{"compound": "hydroxylated monoclinic ZrO2(-111), with 4.5 bridging OH per nm²", "system": "reaction O-H* + Hf(OtBu)4 → O-Hf(OtBu)3* + tBuOH (Hf(OtBu)4 = tetrakis(tert-butoxo)hafnium), 1.33 nm² cell, gas at 10 Pa", "method": "transition-state theory on HSE06-D3(BJ)//r2SCAN+rVV10", "remark": "r2SCAN+rVV10 missed its lab check on sticking probabilities", "log10 of the reverse rate constant in s⁻¹ at 250 °C": 13.0, "log10 of the reactive sticking coefficient at 250 °C": 0.0}
{"compound": "clean molybdenum (110) surface", "system": "reaction MoO2Cl2 → MoO2Cl* + Cl* at a full inhibitor layer of 3-hexyne (bound by hexyne → C6H9* + ½ H2; 3.3 per nm²), surface cell area 1.54 nm², p = 10 Pa", "method": "transition-state theory on optB88-vdW//r2SCAN+rVV10", "remark": "not checked against measurements; from a constrained structure, not a true saddle; the top may be a constrained point on the way into the layer; with estimated vibrations", "log10 of the reverse rate constant in s⁻¹ at 400 °C": -3.3, "log10 of the reactive sticking coefficient at 400 °C": -5.2}
{"compound": "clean tungsten (110) surface", "system": "reaction Mo(cht)(CO)3 → Mo(cht)(CO)2* + CO* (Mo(cht)(CO)3 = tricarbonyl(cycloheptatriene)molybdenum) at a full inhibitor layer of 3-hexyne (bound by hexyne → C6H9* + ½ H2; 3.4 per nm²), surface cell area 1.48 nm², p = 10 Pa", "method": "transition-state theory on optB88-vdW//r2SCAN+rVV10", "remark": "not checked against measurements; a product has no bond to the surface, and might desorb; an unconfirmed saddle; with estimated vibrations", "log10 of the reverse rate constant in s⁻¹ at 250 °C": 11.6}
{"compound": "TiN (100), bare", "system": "reaction [C4H10O3P]* + Mo(cht)(CO)3 → [C4H10O3P]Mo(cht)(CO)2* + CO (Mo(cht)(CO)3 = tricarbonyl(cycloheptatriene)molybdenum) at a full inhibitor layer of butylphosphonic acid (bound by BuPO3H2 → PC4H10O3* + ½ H2; 5.6 per nm²), less one molecule per cell,, surface cell area 1.78 nm², p = 10 Pa", "method": "transition-state theory on r2SCAN+rVV10", "remark": "not checked against measurements; a higher saddle may lie on the way; a spectator ligand has slipped on or left its metal; with estimated vibrations", "log10 of the reverse rate constant in s⁻¹ at 250 °C": 9.8, "log10 of the reactive sticking coefficient at 250 °C": -34.7}
{"compound": "clean copper (111) surface", "system": "reaction BuNH2 → C4H10N* + H* (by C-H scission; BuNH2 = butylamine), surface cell area 0.88 nm², p = 10 Pa", "method": "transition-state theory on optB88-vdW//r2SCAN+rVV10", "remark": "r2SCAN+rVV10 missed its lab check on sticking probabilities; the product is barely a minimum", "log10 of the reverse rate constant in s⁻¹ at 250 °C": 12.5}
{"compound": "NiSi(010) (bare, space group Pnma, shortest axis b)", "system": "reaction Ru(tmm)(CO)3 → Ru(tmm)(CO)2* + CO* (with further changes of bonds; Ru(tmm)(CO)3 = tricarbonyl(trimethylenemethane)ruthenium), surface cell area 1.13 nm², p = 10 Pa", "method": "transition-state theory on r2SCAN+rVV10", "remark": "this method missed its lab check on sticking probabilities; a lower, reacted state exists; other bonds change too; the slab has a lower form", "log10 of the reverse rate constant in s⁻¹ at 250 °C": 5.2}
{"compound": "model native oxide of Cu: Cu₂O(100), bridging OH coverage 5.6 per nm²", "system": "reaction C4H10O3P* + H2 → BuPO3H2 + H* at a full inhibitor layer of butylphosphonic acid (bound by BuPO3H2 + OH* → PC4H10O3* + H2O; 5.6 per nm²), surface cell area 1.43 nm², p = 10 Pa", "method": "transition-state theory on optB88-vdW//r2SCAN+rVV10", "remark": "r2SCAN+rVV10 missed its lab check on layers' densities and losses; a higher saddle may lie on the way; a lower path may exist", "log10 of the reverse rate constant in s⁻¹ at 250 °C": 4.2, "log10 of the reactive sticking coefficient at 250 °C": -17.3}
{"compound": "clean ruthenium (0001) surface", "system": "reaction Ru(dmpd)2 → C14H21Ru* + H* (by C-H scission; Ru(dmpd)2 = bis(2,4-dimethylpentadienyl)ruthenium) at a full inhibitor layer of acetic acid (bound by AcOH → C2H3O2* + ½ H2; 7.6 per nm²), less one molecule per cell,, surface cell area 1.57 nm², p = 10 Pa", "method": "transition-state theory on rev-vdW-DF2//r2SCAN+rVV10", "remark": "not checked against measurements; a product has no bond to the surface, and might desorb; with estimated vibrations", "log10 of the reverse rate constant in s⁻¹ at 250 °C": 2.8}
{"compound": "clean platinum (111) surface", "system": "reaction MoCl5 → MoCl4* + Cl* at a full inhibitor layer of trimethoxy(propyl)silane (bound by Si(nPr)(OMe)3 → SiC6H15O3* + ½ H2; 1.8 per nm²), surface cell area 1.67 nm², p = 10 Pa", "method": "transition-state theory on r2SCAN+rVV10", "remark": "not checked against measurements; from a constrained structure, not a true saddle; the inhibitors move aside, over an unknown barrier; the rate leaves out the wait in a deeper state, so may be far too fast; the top may be a constrained point on the way into the layer; with estimated vibrations", "log10 of the reverse rate constant in s⁻¹ at 400 °C": 4.9}
{"compound": "a-SiO₂ with an OH site density of 4.1 sites/nm²", "system": "reaction O-H* + Ru(acac)3 → O-Ru(acac)2* + Hacac (Ru(acac)3 = tris(acetylacetonato)ruthenium) at a full inhibitor layer of (dimethylamino)trimethylsilane (bound by SiMe3(NMe2) + H* → SiC3H9* + C2H7N; 2.8 per nm²), less one molecule per cell,, surface cell area 1.45 nm², p = 10 Pa", "method": "transition-state theory on optB88-vdW//r2SCAN+rVV10", "remark": "not checked against measurements; from a constrained structure, not a true saddle; one patch of a glass that a learned potential made; the slab has a lower form; the top may be a constrained point on the way into the layer; with estimated vibrations", "log10 of the reverse rate constant in s⁻¹ at 250 °C": 3.8, "log10 of the reactive sticking coefficient at 250 °C": -16.1}
{"compound": "bare C54-TiSi2(001)", "system": "reaction MoCp2H2 → MoH(C5H5)2* + H* (MoCp2H2 = bis(cyclopentadienyl)dihydridomolybdenum), 1.57 nm² cell, gas at 10 Pa", "method": "transition-state theory on optB88-vdW//r2SCAN+rVV10", "remark": "r2SCAN+rVV10 missed its lab check on sticking probabilities; a higher saddle may lie on the way; a structure isn't fully relaxed; the slab has a lower form", "log10 of the reverse rate constant in s⁻¹ at 250 °C": 9.5}
{"compound": "a-Ta₂O₅ with an OH site density of 4.7 sites/nm²", "system": "reaction O-H* + MoO2Br2 → O-MoO2Br* + HBr, surface cell area 1.27 nm², p = 10 Pa", "method": "transition-state theory on ωB97M-V//r2SCAN+rVV10", "remark": "r2SCAN+rVV10 missed its lab check on sticking probabilities; a lower path may exist; one patch of a glass that a learned potential made; the product isn't quite the equation's; the slab has a lower form; with estimated vibrations", "log10 of the reverse rate constant in s⁻¹ at 250 °C": 9.6}